Crystal  Space group  Theory  Result
InAu2Sn  F-43m, No. 216  MACE-MPA-0 (machine-learned potential)  C11 55.89 GPa; C12 77.28 GPa; C44 -12.54 GPa
AuAlO2  R-3m  MACE-MPA-0 (machine-learned potential)  C11 316.1 GPa; C12 113.1 GPa; C13 67.20 GPa; C33 234.3 GPa; C44 -72.43 GPa